Calculated properties

[r²SCAN] Mg6Ge2Si (Immm, orthorhombic): u_rms(Si) along a at 298 K = 0.085 Å, root-mean-square displacement of silicon atoms along b at 298 K = 0.084 Å, root-mean-square displacement of silicon along the c axis at 298 K = 0.082 Å
[HSE06 with spin–orbit coupling] yttrium tantalum oxide YTaO4 (P2_1/c, monoclinic), hole carriers: thermopower S with 1e+18 carriers/cm³ at 600 K = 727 μV/K, thermopower S with 1e+19 carriers/cm³ at 600 K = 529 μV/K, thermopower S with 1e+20 carriers/cm³ at 600 K = 331 μV/K, thermopower S with 1e+21 carriers/cm³ at 600 K = 144 μV/K